Calculated properties

InS, freestanding sheet by PBEsol -> ionization energy 6.40 eV
S₂SeTeZr₂ in P3m1 by LDA -> density of states within about 0.4 eV of the Fermi level 0.574 states/eV per atom
rutile (O₂Ti), (100) slab, 6.9 Å film by PBEsol -> calculated band gap 2.18 eV; vs experiment: bulk O2Ti (rutile, P42/mnm): band gap 3.0 eV (direct)
Al2Si2O7, (001) film, about 9 Å thick (on the ordered crystal's own axes), with Ga for the outermost Al by PW91 -> electron affinity 2.65 eV